Task: estimate the hybrid DFT (HSE06) result for a (100)-oriented surface of ordered Mg₀.₅Cd₀.₅S₀.₅Se₀.₅ (space group Pmn2₁, No. 31) (8.3-Å-thick slab).
Answer: calculated lowest direct bandgap 3.261 eV

Q: What does r²SCAN+D3(BJ) give for a (001)-oriented surface of CsTl₂NbTe₄ (space group I-42m, No. 121) (18.0-Å-thick slab)?
A: The calculated lowest direct bandgap is 1.796 eV.